DFT results

Ba3In2Sn4 [C2/m]; r2SCAN meta-GGA; electronic density of states at the Fermi level N(EF): 0.13 per eV per atom
Ba2Ti2O5 [P4/mmm, #123]; r2SCAN+U; Bader volume averaged over Ba sites: 22.1 Å^3; Bader volume averaged over Ti sites: 10.5 Å^3; Bader volume averaged over O sites: 12.9 Å^3
SrSn3O4 [P-62c, #190], 119Sn Mössbauer resonance; r2SCAN meta-GGA; tin isomer shift referenced to SnO2 or CaSnO3: 2.43 mm/s; Sn quadrupole splitting: 2.43 mm/s; Sn-site Vzz: -28.6 ×10²¹ V/m²; asymmetry parameter of the electric field gradient at Sn: 0.40
Fe3V2Sb(PO4)6 [R3, #146]; r2SCAN+U; Fe-projected spin moment magnitude from a calculation with spin-orbit coupling: 4.00 μB; V-projected spin moment magnitude from a calculation with spin-orbit coupling: 2.27 μB; net spin magnetisation including spin-orbit coupling: 5.00 μB per formula unit
CaVRh2 [P4/mmm, #123]; r2SCAN meta-GGA; Ca-site Vzz: -4.48 ×10²¹ V/m²; asymmetry parameter of the electric field gradient at Ca: 0.00; magnitude of the Ca quadrupole coupling constant: 4.42 MHz; frequency of the uppermost Ca NQR line: 0.948 MHz; V-site Vzz: -0.84 ×10²¹ V/m²; asymmetry parameter of the electric field gradient at V: 0.00
Y2Se2S [Cmcm]; GW (G₀W₀@r2SCAN); computed minimum vertical gap between the valence and conduction bands: 2.26 eV; QP weight at the VBM: 0.78; quasiparticle weight at the conduction band minimum: 0.79; computed fundamental gap including spin–orbit effects: 1.76 eV; computed minimum vertical band gap in the presence of SOC: 2.25 eV
Fr2KBr3 [P-3m1, #164]; r2SCAN+rVV10; electron mass m* in the basal (ab) plane: 0.35 m₀; me*[001]: 0.38 m₀
Ba4AgF10 [R-3m, #166]; r2SCAN meta-GGA; average QTAIM charge of Ag: 1.28 e; average QTAIM charge of Ba: 1.72 e; average QTAIM charge of F: -0.81 e